orthorhombic sodium tetrathiotantalate in Fdd2 | r2SCAN | CBM effective mass: 1.60 m_0